{"formula": "Si", "case": "nearest-neighbor C_i–B_Si pair, most favourable atomic arrangement for each defect charge", "xc": "r2SCAN", "lowest principal value of the elastic dipole (positive if it expands the crystal) (charge +1, Fermi level at the valence band top) [eV]": -7.6, "middle principal value of the elastic dipole (positive if it expands the crystal) (charge +1, Fermi level at the valence band top) [eV]": -7.6, "highest principal value of the elastic dipole (positive if it expands the crystal) (charge +1, Fermi level at the valence band top) [eV]": 8.6}
{"formula": "gaseous HfCl2Br", "case": "name: bromodichlorohafnium", "xc": "B2GP-PLYP-D3(BJ)//ωB97X-D3(BJ)", "remark": "not checked against measurements", "vertical ionization energy [eV]": 7.91, "adiabatic ionization energy [eV]": 7.67, "vertical electron affinity [eV]": 1.32, "adiabatic electron affinity [eV]": 1.34, "anion vertical detachment energy [eV]": 1.44}
{"formula": "I adlayer on PtSi(011) with Si termination, indexed with b < a < c", "case": "in-plane cell area 1.58 nm²", "xc": "rev-vdW-DF2", "remark": "not checked against measurements", "mean formation energy per adsorbate (0.6 per nm², against I2(g)) [eV]": -1.61, "mean formation energy per adsorbate (2.5 per nm², against I2(g)) [eV]": -1.64, "mean formation energy per adsorbate (3.8 per nm², against I2(g)) [eV]": -1.65, "mean formation energy per adsorbate (5.1 per nm², against I2(g)) [eV]": -1.65, "mean formation energy per adsorbate (5.7 per nm², against I2(g)) [eV]": -1.49, "mean formation energy per adsorbate (6.3 per nm², against I2(g)) [eV]": -1.37}
{"formula": "GaN", "case": "nearest-neighbor N_i–P_N pair, most favourable atomic arrangement for each defect charge", "xc": "HSE06", "remark": "not checked against measurements", "relaxation volume (charge 0) [Å³]": 21.8, "slope of the formation energy with tensile biaxial strain in the (001) plane (charge 0) [meV/%]": -429, "slope of the formation energy with tensile strain under uniaxial stress along [100] (charge 0, minimum over orientations) [meV/%]": -180, "slope of the formation energy with tensile strain under uniaxial stress along [100] (charge 0, maximum over orientations) [meV/%]": -76}
{"formula": "indium zinc oxide (amorphous, 1 In per 2 Zn)", "case": "Zn atom (bonded to 5 O at 1.99 to 2.20 Å), sample 1, generated by quenching, no defect introduced", "xc": "LAK on r2SCAN geometries", "remark": "such values missed their lab check; a learned potential made the glass", "quadrupole coupling C_Q of ⁶⁷Zn [MHz]": 8.2}
{"formula": "Mo(110) (clean surface)", "case": "reaction MoO2Cl2 → MoO2Cl* + Cl* at a full inhibitor layer of trichloro(propyl)silane (bound by Si(nPr)Cl3 → SiC3H7* + 3 Cl*; 2.0 per nm²), less one molecule per cell,, lateral cell area 1.54 nm², under 10 Pa of gas", "xc": "transition-state theory on optB88-vdW//r2SCAN+rVV10", "remark": "not checked against measurements; an unconfirmed saddle; the inhibitors move aside, over an unknown barrier; the reference layer relaxed to a lower form; with estimated vibrations", "Arrhenius activation energy of the reaction from the adsorbed state (400 °C) [eV]": 0.08, "log10 of the rate constant of the reaction from the adsorbed state in s⁻¹ (400 °C)": 12.6, "log10 of the reverse rate constant in s⁻¹ (400 °C)": 10.5, "log10 of the forward rate per site in s⁻¹, ignoring the reverse reaction (400 °C)": 4.2}
{"formula": "Si3N4", "sg": "P63/m", "case": "β-Si3N4-type structure, in compression along [0001], other stresses relaxed", "xc": "RPBE", "true compressive stress (at 0.8% compressive strain) [GPa]": 3.87, "true compressive stress (at 2% compressive strain) [GPa]": 10.0, "true compressive stress (at 4% compressive strain) [GPa]": 21.1, "true compressive stress (at 6% compressive strain) [GPa]": 33.2, "true compressive stress (at 8% compressive strain) [GPa]": 47.0, "true compressive stress (at 10% compressive strain) [GPa]": 61.3}
{"formula": "W(110) + (2×1)-O(3-fold hollow) at θ = 1/2", "case": "H2 adsorbed, A = 1.13 nm² per cell", "xc": "transition-state theory on optB88-vdW//r2SCAN+rVV10", "remark": "not checked against measurements", "log10 of the rate constant of molecular desorption in s⁻¹ (150 °C)": 11.6, "log10 of the rate constant of molecular desorption in s⁻¹ (250 °C)": 11.6, "log10 of the rate constant of molecular desorption in s⁻¹ (350 °C)": 11.6, "log10 of the rate constant of molecular desorption in s⁻¹ (450 °C)": 11.5}
{"formula": "aqueous HF + Sn(OH)3(NHSn(OH)3) reaction that gives Sn(OH)3(NH2) + SnF(OH)3", "case": "undissociated solutes at 1 mol L⁻¹ in pure water, no explicit solvent molecules", "xc": "ωB97M-V/SMD//B3LYP-D4", "remark": "checked against only a few measurements; the continuum hydrates HF too weakly", "Gibbs energy of reaction at 25 °C [kJ/mol]": -43.2, "electronic energy of reaction [kJ/mol]": -28.4}
{"formula": "OH-terminated amorphous SiO2 (4.1 OH nm⁻²)", "case": "reaction O-H* + Ru(cymene)(chd) → O-Ru(cymene)(chd·H)* (Ru(cymene)(chd) = (1,3-cyclohexadiene)(p-cymene)ruthenium) at a full inhibitor layer of (dimethylamino)trimethylsilane (bound by SiMe3(NMe2) + H* → SiC3H9* + C2H7N; 2.8 per nm²), A = 1.45 nm² per cell", "xc": "optB88-vdW//r2SCAN+rVV10", "remark": "not checked against measurements; a spectator ligand has slipped on or left its metal; one patch of a glass that a learned potential made; the slab has a lower form", "transition-state energy (relative to the separated reactants) [eV]": 1.94, "activation barrier (from the adsorbed state) [eV]": 2.93, "shift of the transition-state energy by the inhibitor (inhibited less uninhibited surface, each at its best site) [eV]": 2.93, "reaction energy (from the separated reactants to the adsorbed products) [eV]": 1.05}
{"formula": "MoO2(NH2)/β-Mo2N(001) (mixed Mo/N termination)", "xc": "r2SCAN+rVV10//rev-vdW-DF2", "remark": "the same calculation in rev-vdW-DF2 missed its lab check", "formation energy (against Mo(s), NH3(g), H2O(g) and H2(g)) [eV]": -3.18}
{"formula": "aqueous [Ce(HO2)3(H2O)4]⁺", "case": "roughly bicapped square antiprismatic, singlet, ligand bound by 3 O and 3 OH, protonated at coordinated O ×3; ligand, in any protonation state: peroxide", "xc": "ωB97M-V/SMD//B3LYP-D4 with no outer waters", "intrinsic atomic orbital charge on Ce [e]": 1.23, "mean intrinsic atomic orbital charge per HO2 ligand [e]": -0.31, "mean intrinsic atomic orbital charge per water ligand [e]": 0.18, "intrinsic atomic orbital charge on the most positive H [e]": 0.431}
{"formula": "pristine AlN (10-10) facet", "case": "C atom (bonded to 3 H and N; one of 2 alike) of intact adsorbed HNMe2, adsorption density 1.08 nm⁻²", "xc": "HSE06 ΔSCF on r2SCAN+rVV10 geometries", "remark": "its lab check passed, but had no case like this", "core-level C 1s binding energy (from the vacuum level of the adsorbate-free surface, calibrated to one measured line) [eV]": 291.50}
{"formula": "Zr2Si", "sg": "I4/mcm", "case": "Zr-Si divacancy", "xc": "r2SCAN", "remark": "not checked against measurements; its lowest form is 2 × Si vacancy plus Si on Zr's site; uses lower magnetic states in which it wasn't relaxed", "migration volume (along c) [Å³]": -5.3, "Vineyard attempt frequency (along c) [THz]": 86, "magnitude of the saddle's imaginary frequency (along c) [THz]": 3.8}
{"formula": "gaseous Mo(O)H⁻", "case": "quintet, anion of: hydridooxomolybdenum", "xc": "ωB97X-D3(BJ)", "remark": "a ground state's spin is unsure", "harmonic wavenumber (mode 1 of 3 in ascending order) [cm-1]": 523, "harmonic wavenumber (mode 2 of 3 in ascending order) [cm-1]": 906, "harmonic wavenumber (mode 3 of 3 in ascending order) [cm-1]": 1585}
{"formula": "the reaction CO2* → CO* + O* on Rh(111) precovered with 9.9 CO per nm²", "case": "1.01 nm² cell", "xc": "RPBE//rev-vdW-DF2", "remark": "the barrier may be too high, as the path starts above the reactants' lowest state", "reverse activation barrier from the separately adsorbed products [eV]": 1.09, "energy of the transition state relative to the gas-phase reactant [eV]": 2.38, "energy of the transition state less that on the clean surface, both relative to the gas [eV]": 1.30}
{"formula": "InGaZnO4", "sg": "#10", "case": "point defect P_O, Ga and Zn ordered in rows, charge 0, spin 1/2, on the O site with 2 Ga and 2 Zn at a mean 2.03 Å, about Cs symmetry, nucleus: In with 6 O at 2.13 to 2.24 Å, 3.44 Å from the atom with the most spin", "xc": "PBEsol on HSE06 geometries", "remark": "this charge is never the stable one; the isotropic part lacks core polarization", "isotropic ¹¹⁵In hyperfine coupling a [MHz]": -21.7, "axial ¹¹⁵In hyperfine coupling b (A∥ = a + 2b) [MHz]": -0.20}
{"formula": "reaction Al(CH3CH(CH2)CH3)(dmap)* → Al(CH3CH(CH2)CH3)* + dmap* on Al/Ni-terminated NiAl(110)", "case": "dmap: 1-dimethylamino-2-propoxide", "xc": "harmonic transition-state theory on RPBE//rev-vdW-DF2", "remark": "the saddle has no imaginary mode on a rigid slab; a much lower path may exist; DFT didn't follow the whole path", "log10 of the forward rate constant in s⁻¹ (200 °C)": -2.2, "log10 of the forward rate constant in s⁻¹ (300 °C)": 0.5, "log10 of the forward rate constant in s⁻¹ (400 °C)": 2.4, "log10 of the backward rate constant in s⁻¹ (300 °C, per site at unit coverages)": 6.5}
{"formula": "solid In(py)Br3", "case": "molecular crystal, space group Pbca, 8 formula units per primitive cell", "xc": "r2SCAN+rVV10//rev-vdW-DF2", "remark": "the same calculation in rev-vdW-DF2 missed its lab check on differences between like compounds; melting and decomposition are ignored; the crystal's structure is less sure, from a coarse mesh; a very soft mode may overstate the entropy and pressure", "log10 of the vapor pressure in Pa (25 °C)": -4.6, "log10 of the vapor pressure in Pa (100 °C)": -0.5, "log10 of the vapor pressure in Pa (150 °C)": 1.4, "log10 of the vapor pressure in Pa (200 °C)": 2.8, "sublimation temperature at a vapor pressure of 1 Torr [K]": 448}
{"formula": "4H-SiC", "sg": "P63mc", "case": "interstitial Fe, 4H polytype, charge 0, spin 1, about C3v symmetry, nucleus: Si with 4 C at 1.87 to 1.94 Å and 1 Fe at 2.33 Å, 2.33 Å from the atom with the most spin, mean of 3 alike", "xc": "r2SCAN on HSE06 geometries", "remark": "the isotropic part lacks core polarization", "isotropic ²⁹Si hyperfine coupling a [MHz]": -1.58, "axial ²⁹Si hyperfine coupling b (A∥ = a + 2b) [MHz]": -1.66}
{"formula": "Ruddlesden-Popper Sr5Ti4O13", "case": "(001) film clamped to the lattice of SrRuO3, space group Ccc2", "xc": "r2SCAN+rVV10", "remark": "not checked against measurements; its symmetry isn't settled", "mean bond length of Sr [Å]": 2.718, "shortest bond of Sr [Å]": 2.471, "effective coordination number of Sr": 10.6, "largest displacement of Sr from its ideal site [Å]": 0.03, "mean bond length of Ti [Å]": 1.953, "shortest bond of Ti [Å]": 1.930}
{"formula": "H migration at Pd(100) (toward the bulk)", "case": "1.6 H atoms/nm², from the lowest-energy site within 2.15 Å below the surface to the lowest-energy site at a depth of 2.15–4.3 Å", "xc": "rev-vdW-DF2", "overall barrier (without zero-point energy) [eV]": 0.22, "zero-point correction to the barrier [eV]": -0.01, "rate prefactor (300 °C) [s⁻¹]": 9.3e+12}
{"formula": "zinc blende AlN co-doped with 12.5% Zn and 12.5% Zr on the cation sites", "case": "zero pressure, one Al36Zn6Zr6N48 SQS", "xc": "r2SCAN+rVV10", "remark": "not checked against measurements", "energy relative to the wurtzite phase [meV per formula unit]": 31.5}
{"formula": "hydroxylated monoclinic ZrO2 (-111) surface with 4.5 bridging OH/nm², after uptake of 6.0 HF/nm²", "case": "removal of one surface atom as H2O(g), surface area of 1.33 nm² per cell", "xc": "HSE06//r2SCAN+rVV10", "remark": "not checked against measurements; a rebuilt layer, which a real surface needn't reach; an upper bound", "removal energy (at the easiest site found, with any ligands taken from the surface) [eV]": 0.74}